Simulation summary

- a 6-atom Zn cluster on bare RuO2(110), lowest flat-lying form: DFT-PBEsol (remark: the slab's magnetism may be an artefact) min. d(Zn–Zn), intracluster 2.48 angstrom, min. distance to a surface oxygen atom 1.88 angstrom, net atomic charge summed over the cluster, Bader method 3.40 e, cluster net spin magnetic moment from Hirshfeld analysis 0.0 Bohr magnetons, adhesion energy of the cluster to the support, without cluster relaxation energy (positive = attractive) 9.16 eV
- decomposition of ScI$_{3}$* to ScI$_{2}$* + I* over Al/Sc-terminated Al$_{3}$Sc(111) in the presence of coadsorbed CH$_{3}$CH(CH$_{2}$)CH$_{3}$ (3.4 nm⁻²), in-plane cell area 1.16 nm²: RPBE//rev-vdW-DF2 (remark: the barrier may be too high, as the path starts above the reactants' lowest state; the saddle has no imaginary mode on a rigid slab; the layer rearranges into a higher form than its reference, and a lower one may exist) E$_{TS}$(covered) − E$_{TS}$(clean), both relative to the gas phase 3.42 eV
- cubic BN (F-43m) doped with Se on 6.25% of the N sites (5.3×10²¹ cm⁻³), non-SOC calculation, ordered array of neutral impurities, host at its undoped r2SCAN lattice constants: HSE06 on r2SCAN geometries (remark: not checked against measurements) dopant-induced shift of the lowest CBM sublevel -1.167 eV, spectral weight of the lowest level formed by splitting of the conduction band edge E$_{c}$ 31 %, shift with doping of the next-to-lowest level of the split conduction band minimum (CBM) -0.251 eV, spectral weight of the second-lowest level of the split conduction band edge 66 %
- alpha-Al$_{2}$O$_{3}$ in R-3c, manganese on the aluminum site (MnAl), charge -1, spin 5/2, about C3 symmetry, nucleus: Mn with 6 O at 1.99 to 2.21 Å, part of the defect and with the most spin: DFT-HSE06 (remark: transition-metal guests' couplings missed their lab check; the orbital term is left out, and may be large) ⁵⁵Mn Fermi contact parameter -147 MHz, ⁵⁵Mn anisotropic hyperfine coupling b (A∥ = a + 2b) -1.26 MHz
- single Ir atom adsorbed on Re(0001): RPBE (remark: the same calculation in r2SCAN+rVV10 missed its lab check on barriers) minimum activation energy for surface diffusion by hopping 0.682 eV
- H$_{3}$O⁺-mediated In–As bond hydrolysis in In(OH)$_{2}$(H$_{2}$O)–AsH$_{2}$ (InAs cluster model) in aqueous solution, etchant 1 mol dm⁻³, 1 additional explicit solvent water, hydrolytic cleavage: PBE0-D3(BJ)/SMD//B3LYP-D4 (remark: this method missed its lab check; includes the metal's uptake of water; the metal may hold too few waters; with so few waters the separated reactants lie too high, so the etchant seems too reactive) reactant-complex free energy at 25 °C, referenced to the free reactants -48.7 kJ/mol, ΔG‡(TS1) vs. separated reactants, 3 H transfers, 25 °C 43.5 kJ/mol, G$_{rel}$ of the intermediate (bond retained, no new ligand but H₂O on the metal, T = 25 °C, isolated reactants as zero) -2.4 kJ/mol, Gibbs free energy of the product complex relative to the separated reactants at 25 °C 19.3 kJ/mol
- a single Ta adatom at a B step (with a triangular microfacet) of Pt(111): transition-state theory on r2SCAN+rVV10 with PBEsol's prefactor (remark: this method missed its lab check on barriers; the adatom is metastable, as it's lower once it enters or rearranges the surface; the slab's magnetism may be an artefact) hopping rate per path for step descent at 25 °C 3.2e-08 s⁻¹, hopping rate per path for step descent at 100 °C 0.00033 s⁻¹, hopping rate per path for step descent at 250 °C 12 s⁻¹, hopping rate per path for step descent at 400 °C 4100 s⁻¹
- hydroxylated monoclinic ZrO$_{2}$(-111) (bridging OH density 4.5 nm⁻²), band of the bend of OH bonded to Hf and two Zr (the higher in wavenumber of 2 such; one mode per cell) at the reacting site before the step O-H* + O-HfCl3* → (O)2HfCl2* + HCl (earlier: HfCl4 binds at O-H and loses Cl as HCl), in-plane cell area of 1.3 nm²: rev-vdW-DF2 (remark: not checked against measurements) absolute IR intensity A per cell (E-field perpendicular to the surface) 36 km/mol
- EtSH adsorbed on amorphous Si3N4 with 4.3 F and 4.3 NH per nm², adsorbed without dissociation, 0.86/nm²: r2SCAN+rVV10 (remark: not checked against measurements; one small patch, and a learned potential made the glass; the surface is metastable, as it has a lower form) E$_{ads}$ (negative for stable adsorption) -0.58 eV
- Al$_{2}$MgO$_{4}$ spinel, niobium on the magnesium site (NbMg): DFT-HSE06 (remark: less sure for a partly filled d or f shell; a charge may not be stable; the carriers may be the host's own; the host's gap may be too narrow) (0/-2) charge transition level above the VBM 7.08 eV, (0/-2) charge transition level below the CBM 0.10 eV
- GeSe with an amorphous structure, reaction Ge-Ge + H2O → Ge-OH + H-Ge of one molecule with one Ge-Ge bond, minimum over the sampled bonds of this type: r2SCAN on r2SCAN+rVV10 geometries (remark: barely checked against measurements; a learned potential made the glass; probably about 0.2 eV too low, to judge by coupled cluster on molecules) transition state energy E$_{TS}$ (referenced to the free gas and pristine glass) 0.61 eV
- gas-phase protolysis TiCpCl3 + HCl → TiCl4 + CpH: PBE0-D3(BJ)//ωB97X-D3(BJ) (remark: the same calculation in ωB97M-V missed its lab check on transition metals' reaction enthalpies) reaction enthalpy ΔH$_{r}$ (298 K) 31.4 kJ/mol
- clean β-Ga$_{2}$O$_{3}$(010) surface, surface Ga atom (bonded to 3 O, and to Cl of the adsorbate; level with the adsorbate-free surface's top heavy atom) beside reacted Cl2 (split into Cl (on O) and Cl (on Ga)), surface coverage 0.73 nm⁻²: r2SCAN+rVV10 (remark: the surface is metastable, as it has a lower form; other products may be lower) minimum Ga–O bond length 1.80 angstrom, Ga-O bond length (max) 1.93 angstrom, distance from surface Ga to the bonded Cl atom of the adsorbate 2.25 angstrom
- gas-phase protolysis MoO2(acac)2 + HCOOH → MoO2(HCOO)(acac) + Hacac, Hacac: acetylacetone (enol), acac: acetylacetonate: transition-state theory with Eckart tunneling on r2SCAN-D4//ωB97X-D3(BJ) (remark: the same calculation in ωB97M-V missed its lab check on rates; overstated, as the saddle lies below the reactants) log10 of the high-pressure-limit rate constant (cm³ molecule⁻¹ s⁻¹) at 100 °C -13.0, log10 of the high-pressure-limit rate constant (cm³ molecule⁻¹ s⁻¹) at 200 °C -13.4, log10 of the high-pressure-limit rate constant (cm³ molecule⁻¹ s⁻¹) at 300 °C -13.7, log10 of the high-pressure-limit rate constant (cm³ molecule⁻¹ s⁻¹) at 400 °C -13.8
- unsupported 4-cation-layer (001) slab cleaved from ferroelectric o-Hf$_{0.5}$Zr$_{0.5}$O$_{2}$ (Pca21), c-axis polarization, alternating hafnium and zirconium planes, H$_{2}$O uptake of 2 per 26 Å² per side: r2SCAN+rVV10 (remark: not checked against measurements; it may have no barrier to the lower form; only metastable) mean bond distance from O to its 3 nearest-neighbor cations at the surface the polarization points away from 2.09 angstrom, average Bader charge of O bonded to 3 cations at the negative polar face -1.31 e, mean length of the bonds from OH to its 2 coordinating metal ions at the negative polar termination 2.20 angstrom, avg. Bader partial charge of OH (bound to 2 cations, negative polar surface) -0.70 e
- clean nickel (111) surface, ordered monolayer of the phosphonic acid C8H19O3P (R-PO(OH)2 → RPO3* + H2, R = octyl), grafting density 3.21 molecules/nm², 1 per simulation cell: BEEF-vdW on rev-vdW-DF2 geometries (remark: not checked against measurements; uncertain by about 0.2 μB) coating-induced spin moment change of the ferromagnetic slab 0.5 μB per molecule